Task: estimate the r²SCAN result for a Zn atom (bonded to 5 O; 3.95 Å from the defect) at interstitial H (charge -1; as a hydroxyl; nearest metals Ga at 2.7 Å, In at 2.8 Å, In at 2.8 Å, Zn at 2.9 Å and In at 2.9 Å) in am-InGaZnO4 (remark: such values missed their lab check; a learned potential made the glass; it may ionize in a larger cell; metals trap two of the electrons, and in HSE06 such forms are almost never as stable as charge +1).
Answer: zinc-67 quadrupolar coupling C_Q 20.1 MHz and electric-field-gradient (EFG) asymmetry η 0.40